First-principles data

MnCu2GeS4 (I-42m), -1% biaxial strain in the (001) plane by PBEsol => reflectance at 589 nm 33.67 %, refractive index at 589 nm 3.386, extinction coefficient at 589 nm 1.089, refractive index at 193 nm 1.986, extinction coefficient at 193 nm 1.641
Ca2Ti2As2OCl2 (I4/mmm), +0.75% biaxial strain in the (001) plane by r2SCAN => theoretical band gap 0.00 eV
Nb4Ba2LiNaO12 (I4/mmm), at 9 GPa by CHGNet 0.3.0 (machine-learned potential) => volume 12.6 Å³/atom
Pt8Al (I4/mmm), -2% uniaxial strain along [001] by LDA => density of states within about 0.2 eV of the Fermi level 0.882 states/eV per atom, energy relative to the unstrained cell 2.740 meV/atom, uniaxial stress, positive in tension -2.935 GPa